- alpha-quartz SiO2 (P3221, No. 154), F–P complex (FO–PSi), charge +1, spin 1/2, about C1 symmetry, nucleus: P with 3 O at 1.53 to 1.55 Å, part of the defect and with the most spin: r2SCAN on HSE06 geometries (remark: this charge is never the stable one) site spin magnetisation (Voronoi-cell integration) 0.566 electrons
- diamond cubic Si, Zn–C complex (Zn_Si–C_i), charge -1, spin 1/2, about C2v symmetry, nucleus: Si with 4 Si at 2.36 to 2.37 Å, 4.99 Å from the atom with the most spin, mean of 4 alike: r2SCAN on HSE06 geometries (remark: a lower, rearranged state exists) site spin magnetisation (Voronoi-cell integration) 0.002 electrons
- monoclinic HfO2 (P21/c), vacancy of Hf, charge -1, spin 1/2, about C1 symmetry, nucleus: Hf with 7 O at 2.04 to 2.36 Å, 3.3 Å from the atom with the most spin: r2SCAN on HSE06 geometries (remark: the state is in doubt) site spin magnetisation (Voronoi-cell integration) -0.001 electrons
- beta-Si3N4 (P63/m), interstitial Ta, charge -2, spin 1/2, about C1 symmetry, nucleus: Si with 4 N at 1.78 to 1.83 Å, 2.58 Å from the atom with the most spin: HSE06 (remark: a lower, rearranged state exists) site spin magnetisation (Voronoi-cell integration) 0.001 electrons, spin-up minus spin-down s occupation in the atom's PAW sphere -0.002 electrons, d-orbital spin population in the atom's PAW sphere 0.001 electrons
- 4H-SiC, N–vacancy complex (NC–VC), 4H polytype, charge 0, spin 1/2, on the hexagonal site of C and the quasi-cubic site of C, about Cs symmetry, nucleus: Si with 3 C at 1.88 to 1.92 Å and 1 Si at 2.63 Å, with the most spin, mean of 2 alike: PBEsol on HSE06 geometries site spin magnetisation (Voronoi-cell integration) 0.200 electrons
- zinc-blende SiGe, vacancy–vacancy complex (VGe–VSi), an ordered alloy, charge -3, spin 1/2, about C1 symmetry, nucleus: Si with 3 Ge at 2.41 to 2.51 Å, 5.55 Å from the atom with the most spin: r2SCAN on HSE06 geometries (remark: sensitive to the k-mesh) site spin magnetisation (Voronoi-cell integration) -0.009 electrons